compound & symmetry & system & method & remark & result \\
\hline
Si_Hf near the a-HfO$_2$/a-In$_3$GaZn$_2$O$_8$ interface & - & d = 2.5 Å from interface 1 into a-HfO$_2$, local coordination 8 × O & HSE06 & one site in one model; a metastable level; the glass itself may hold the carrier; involves a charge at which the stack's own anions bond to each other; not converged with the cell's size; this method missed its lab check; includes rebonding & ΔQ (+4/+3) 6.2 amu^½ Å \\
alpha-quartz SiO2 & P3221 & Sn on Si's site next to interstitial O, in its lowest form at each charge & HSE06 & the supercell may bias an open shell's anisotropy; not checked against measurements & algebraically smallest eigenvalue of P$_{ij}$, the elastic dipole tensor, in the +2 charge state with E$_F$ at the valence-band edge (positive if the crystal expands) -1.2 eV; elastic dipole P$_{mid}$ (intermediate eigenvalue, positive for outward expansion of the crystal), charge +2, E$_F$ = VBM 5.0 eV; largest elastic dipole eigenvalue at charge +2, Fermi energy at the valence-band maximum (positive if the lattice expands) 8.0 eV \\
reaction (CH3)2NNH2* → N(CH3)2* + NH2* on Ru(0001) precovered with 1.3 dmpd per nm² & - & 1.59 nm² cell, dmpd: 2,4-dimethylpentadienyl & rev-vdW-DF2 & this method missed its lab check on clean surfaces' barriers; any barrier to entering the layer is left out & TS energy vs. gas-phase reactant -1.07 eV \\
amorphous Ga-Zn oxide (Ga:Zn = 1:1) & - & Ga atom (bonded to 4 O; 3.82 Å from the defect) at an O vacancy holding two H (charge 0; as two H on metals; the missing O was bonded to 1 Ga and 2 Zn; nearest metals Ga at 1.8 Å, Zn at 2.0 Å, Zn at 2.1 Å, Zn at 2.8 Å and Zn at 3.7 Å) & LAK on r2SCAN geometries & such values missed their lab check; a learned potential made the glass; the sign means little, as η is near 1 & nuclear quadrupole coupling constant C_Q of ⁷¹Ga 13.7 MHz \\
gaseous Ti(CH3CH(CH3)O)3(CH3) & - & - & ωB97X-D3(BJ) & - & electric dipole moment 2.63 D \\
oxygen vacancy near the HfSiO$_4$/Si(001) interface & - & d = 5.6 Å into a-HfSiO$_4$ from interface #1, Si(001) (upper face)/HfSiO$_4$, site CN = 1 (Hf) + 1 (Si) & HSE06 & one site in one model; not converged with the cell's size; a lower structure may be missing; this method missed its lab check & effective U for charge state +1 -0.32 eV \\
a-GeS$_2$ & - & reaction Ge-S + H2 → Ge-H + H-S of one molecule with one Ge-S bond, lowest obtained in a survey of bonds of the same type & r2SCAN on r2SCAN+rVV10 geometries & barely checked against measurements; a learned potential made the glass; probably about 0.2 eV too low, to judge by coupled cluster on molecules; a higher saddle may lie on the way & energy of the activated complex relative to the free gas and the bare glass 0.68 eV \\
Ga$_2$O$_3$ & C2/m, #12 & β-Ga2O3 structure, b < c < a, β = 104°, uniaxial strain perpendicular to (010), in-plane lattice parameters fixed & RPBE & past the first instability in r2SCAN & Cauchy stress at 24% tensile strain 25.8 GPa \\